First-principles data

Os$_2$FeGe in No. 225 / r²SCAN / maximum atomic magnetic moment μ$_{max}$: 3.23 μB / saturation magnetisation μ_0M_s: 0.89 T / modulus of the electron spin polarization P(E$_F$): 79 % / energy advantage of parallel spin alignment over the best alternative arrangement: 65.2 meV per magnetic atom
Y$_2$PtO$_5$ in No. 12 / r²SCAN / mass density: 7.00 g/cm³ / formation energy ΔE$_{cp}$ relative to the most competing phases: 49 meV atom⁻¹ / cohesive energy E$_c$: 6.22 eV atom⁻¹
CaNiN in No. 131 / PBEsol / elastic shear modulus: 60 GPa / Young's modulus: 154 GPa
Cu11O8(AsO4)2 in P-1 / r2SCANh / theoretical band gap E$_g$: 1.3 eV